Within r2SCAN, TiNi6Ge (P4/mmm) is found to have a lattice constant a of 3.560 Å and a lattice constant c of 7.071 Å.

A Bi atom occupying a Mo lattice site (site 2 of 3) in WMo<sub>3</sub>S<sub>7</sub>Te (Pm) (site fraction 1/12) was studied in N12 (remark: doubtful: the moment doesn't fit the electron count, so bands are partly filled on this k-mesh), where its net spin moment of the cell equals 0.544 μB and its largest spin moment on one atom equals 0.057 μB.

Within r2SCAN, a neutral Cu-on-Pt antisite defect (next to 10 Cu and 2 Pt) in Pt<sub>3</sub>Cu<sub>5</sub> (Cmmm) (in the platinum-rich limit, using a cell of 32 atoms) is found to have a defect formation energy of 0.51 eV.

A Co atom occupying a Rh lattice site (next to 3 Ir and 9 Rh) in IrRh<sub>4</sub> (R-3m) (site fraction 1/28) was studied in r2SCAN, where its density of states within about 0.4 eV of the Fermi level equals 1.213 states/eV per atom, its spin polarisation near the Fermi level equals 1.17 %, its net spin moment of the cell equals 2.866 μB and its largest spin moment on one atom equals 2.139 μB.

Within rVV10, a sheet of Sb2SeTe2 (P-1) (2 layers) is found to have a cleavage energy of 0.43 J/m².

Ta<sub>2</sub>NbCr<sub>5</sub>N<sub>4</sub> (P4mm) was studied in PBEsol (remark: doubtful), where its density of states within about 0.4 eV of the Fermi level equals 0.410 states/eV per atom, its spin polarisation near the Fermi level equals 6.52 % and its largest spin moment on one atom equals 1.964 μB.

Ca<sub>2</sub>HfZrSb<sub>4</sub> (P2/m) was studied in PBEsol, where its density of states within about 0.4 eV of the Fermi level equals 0.275 states/eV per atom.

ZrTi<sub>7</sub>Se<sub>8</sub> (Cm) was studied in PBEsol, where its energy of formation equals -1.22 eV per atom.

Ta<sub>2</sub>AlC MAX phase (P6<sub>3</sub>/mmc) was studied in SCAN, where its density of states within about 0.4 eV of the Fermi level equals 0.301 states/eV per atom.

Within r2SCAN, Hf<sub>2</sub>PdSi<sub>2</sub> (Immm) is found to have an energy of formation of -0.89 eV per atom.

Sc<sub>2</sub>WBiO<sub>8</sub> (Cmmm) was studied in r2SCAN, where its volume equals 12.5 Å³ per atom.

SnGe<sub>2</sub>SiC<sub>2</sub> (P1) was studied in PBEsol, where its energy of formation equals 0.51 eV per atom.

Ti2CrCo (Fm-3m) was studied in MACE-MPA-0 (machine-learned potential), where its longitudinal speed of sound in a polycrystal equals 6.374 km/s, its transverse speed of sound in a polycrystal equals 3.294 km/s and its elastic Debye temperature equals 463.1 K.

A W atom occupying a Sc lattice site in ScZrN<sub>2</sub> (P4/mmm) (25% W substitution) was studied in r2SCAN, where its lattice constant a equals 3.192 Å, its lattice constant c equals 4.502 Å, its mean distance from the doped site to its 6 nearest neighbours equals 2.259 Å and its change in volume per atom equals -1.910 %.

Within HSE06, a S atom occupying a Te lattice site (site 2 of 7) in MgCd<sub>3</sub>Hg<sub>3</sub>Te<sub>7</sub> (Cm) (site fraction 1/21) is found to have a calculated widest gap near the Fermi level of 0.642 eV and a calculated gap between filled and empty levels of 0.642 eV.

CdZn<sub>4</sub>Se<sub>2</sub>Te<sub>3</sub> (R3m) was studied in PET-OMat-S (machine-learned potential), where its elastic constant C44 equals 14.72 GPa, its Poisson's ratio (Hill average) equals 0.311, its longitudinal speed of sound in a polycrystal equals 3.579 km/s, its transverse speed of sound in a polycrystal equals 1.874 km/s and its elastic Debye temperature equals 204.5 K.

Within HSE06, Nb<sub>8</sub>Co (I4/mmm) (remark: doubtful: it includes the strain energy of another functional's geometry) is found to have an energy of formation of 0.05 eV per atom.

Within optB86b-vdW, the (110) facet of Ni<sub>2</sub>AuCu (P4mm) (7.7 Å thick layer) is found to have a net moment of 0.26 μB per atom.

The (101) facet of AuCuIn<sub>4</sub> (P4/mmm) (11.1 Å thick layer) was studied in WC (remark: doubtful: it includes the strain energy of another functional's geometry), where its surface energy equals 0.80 J/m².

Within WC, Ti3V2C5 (C2/m) is found to have a calculated band gap of 0.00 eV.

RbAgAu<sub>2</sub>Se<sub>2</sub> (C2/m) was studied in r2SCAN, where its hole mass (harmonic mean over directions) equals 0.471 m_e, its shear modulus (Hill average) equals 6.96 GPa, its Young's modulus (Hill average) equals 18.00 GPa, its energy of mixing from RbAg3Se2 and RbAu3Se2 in the P-3m1 structure equals -18.63 meV/atom, its Poisson's ratio (Hill average) equals 0.293 and its longitudinal speed of sound in a polycrystal equals 1.862 km/s.

A neutral vacant Pd site in Ba<sub>8</sub>Pt<sub>3</sub>Pd<sub>2</sub> (C2/m) (26 atoms per supercell, pure elements as reference) was studied in PET-OMat-S (machine-learned potential), where its defect formation energy equals 0.63 eV.

Measurements on bulk Li2SrGeS4 (tetragonal, I-42m) find a band gap of 3.75 eV. Within PBEsol, the (100) surface of Li2SrGeS4 (I-42m) (13.0 Å film) is found to have a calculated smallest direct gap of 2.254 eV.

Within r2SCAN, the (0001) surface of Ca3InN3 (P63/m) (5.0 Å film) is found to have a calculated smallest direct gap of 1.388 eV.

Neutral O in an interstitial position in Ag<sub>2</sub>IrF<sub>6</sub> (P-31m) (27-atom supercell) was studied in r2SCAN, where its largest shift of a host atom equals 2.304 Å.

Within HSE06, Y2VO5 (C2/c) (remark: doubtful) is found to have a calculated widest gap near the Fermi level of 2.800 eV.

The (110) surface of BaSrAl2 (Cmcm) (13.1 Å film) was studied in r2SCAN, where its density of states within about 0.2 eV of the Fermi level equals 0.901 states/eV per atom.

Ag2SbTe2Se (Cmc21) was studied in OFR2 (remark: doubtful: it includes the strain energy of another functional's geometry), where its energy of formation equals -0.03 eV per atom.

A nanosheet of Nb<sub>2</sub>Se (P4/nmm) (1-layer-thick film) was studied in r2SCAN, where its density of states within about 0.2 eV of the Fermi level equals 0.613 states/eV per atom.

Within r2SCAN+D3(BJ), the (10-10) facet of 2H-copper aluminum oxide (P6<sub>3</sub>/mmc) (7.4 Å thick layer) is found to have a surface energy of 1.42 J/m².

Within HSE06, the (110) surface of Sc3Ru2Au (P4/mmm) (9.2 Å film) is found to have a work function of 3.97 eV.

A Ta atom occupying a Mo lattice site (site 1 of 2) in Mg<sub>3</sub>MoO<sub>6</sub> (R-3) (site fraction 1/4) was studied in mBEEF, where its calculated widest gap near the Fermi level equals 2.899 eV and its calculated gap between filled and empty levels equals 0.000 eV.